First-principles data

formula & space group & system & functional & remark & result \\
\hline
a shorted capacitor of wurtzite AlN (0001) between Nb(111) electrodes & - & 8 cation planes thick, bcc Nb strained to fit the film, abrupt single-domain model & PBEsol on r2SCAN+rVV10 geometries & the same calculation in HSE06 missed its lab check; an electrode reconstructed & n-type Schottky barrier with polarisation pointing away from the interface 2.02 eV; conduction-band offset from the electrode Fermi level (P toward the interface) 2.21 eV; depth of the valence-band maximum below the electrode Fermi level (P away from the interface) 2.20 eV; E_F − E_V at the interface that the polarisation points towards 2.01 eV \\
amorphous multicomponent oxide with In, Ga and Zn cations in a mole ratio of 1:4:1 & - & O atom (of a hydroxyl; neighbours Ga at 2.08 Å (which has 6 O), In at 2.11 Å (5 O), In at 2.46 Å (5 O); H at 0.969 Å; 0.97 Å from the defect) at interstitial H (charge -1; as a hydroxyl; nearest metals In at 2.4 Å, Ga at 2.5 Å, Ga at 2.7 Å, In at 2.8 Å and In at 2.8 Å) & LAK ΔSCF on r2SCAN geometries & a learned potential made the glass; metals trap two of the electrons, and in HSE06 such forms are almost never as stable as charge +1; includes a lasting rearrangement of the glass; without the cell's charged background, about 0.2 eV higher per unit of positive charge & ΔE_B(O 1s) with respect to the pristine-film O average 1.01 eV \\
diamond cubic silicon & Fd-3m, No. 227 & substitutional strontium, q = +1, S = 1/2, Sr relaxed off-site, no electron-phonon scattering, defect density 1e20 cm⁻³ & PBEsol (partly with r2SCAN force constants) + T-matrix and Boltzmann transport & the same calculation in r2SCAN missed its lab check on dopants that give free carriers; leaves out scattering by the defect's spin or reorientation; rough, as its spin state depends on the k-points; rough, as an atom is too loosely held to be harmonic; rough, as it relaxed to another structure than r2SCAN's; that move may be an artifact of one k-point; sensitive to a small gap between the defect's levels & κ_lat at 300 K with the defects modeled as pure mass disorder 77.8 W/m-K; lattice thermal conductivity at 300 K with defect scattering from force-constant changes only 34.4 W/m-K \\
amorphous oxide of Ga and Zn in the atomic ratio 1:2 & - & O atom (bonded to 1 Ga and 2 Zn; 2.69 Å from the defect) at an O vacancy holding one H (charge -1; as H on metal; the missing O was bonded to 1 Ga and 3 Zn; nearest metals Ga at 1.7 Å, Zn at 1.9 Å, Zn at 2.1 Å, Zn at 2.3 Å and Ga at 3.5 Å) & DFT-r2SCAN & such values missed their lab check; a learned potential made the glass; metals trap two of the electrons, and in HSE06 such forms are almost never as stable as charge +1; the sign means little, as η is near 1 & ¹⁷O quadrupole coupling C_Q (eQV_zz/h) 4.42 MHz; EFG asymmetry parameter η 0.94 \\